Calculations on LiAsO2 in P21 with PBE0 yield a bandgap calculated with the PBE0 hybrid functional of 5.32 eV.

Calculations on TlI5 in Immm with r2SCAN+rVV10 yield a net spin moment of 0.00 Bohr magnetons per atom.

Calculations on K2NaCu3As2 in R3m with r2SCAN yield a mass density of 4.05 g/cm³, an energy relative to competing phases of 15 meV per atom and a cohesion energy of 2.91 eV atom⁻¹.

Calculations on UHf3C4 in I4/mmm with PBEsol yield an electron-phonon resistivity at 300 K along the direction of highest conductivity of 12.66 uOhm cm, an electrical resistivity anisotropy ratio (max/min) of 2.38, a resistivity due to phonon scattering at 77 K, calculated with Ziman's formula of 1.20 uOhm cm, a phonon-limited TCR at 300 K of 0.483 % per K, an electron mean free time in the Drude model at 300 K of 21.2 fs and a PBEsol plasma energy of 3.84 eV.